Simulation summary

With PBE0@PBE, we obtain for tetragonal yttrium oxytelluride (I4/mmm, No. 139) a calculated Eg of 2.40 eV.
Calculations on orthorhombic BaSrZrTiO6 (Pmm2, No. 25) (+3% biaxial strain in the (001) plane) with DFT (PBEsol) yield a direction-averaged hole mass mh (harmonic mean) of 1.887 m₀, an E_strain of 22.37 meV/atom and an average in-plane stress (tensile positive) of 8.562 GPa.
Calculations on rhombohedral Zn4TeSe3 (R3m, No. 160) with PBE+U yield a calculated smallest direct gap of 0.622 eV.
Calculations on a sheet of CdMnCl4 (-2% uniaxial strain in its plane, at right angles to a shortest lattice vector) with HSE06 hybrid DFT yield an IP of 7.84 eV.
Calculations on HfPN3 (Amm2) with AM05 (remark: doubtful) yield a direction-averaged hole mass mh (harmonic mean) of 0.877 m₀.
Calculations on monoclinic Co4HfZrSi4 (C2/m, No. 12) with PET-OMat-S (machine-learned potential) yield an incompressibility of 180 GPa.
Calculations on Mn2SSe (C2/m) with PET-OMat-S (machine-learned potential) yield an average volume per atom of 17.6 Å^3/atom.
With WC, we obtain for a freestanding sheet of zirconium(IV) sulfide (+1.5% biaxial strain in its plane) an EA of 6.08 eV.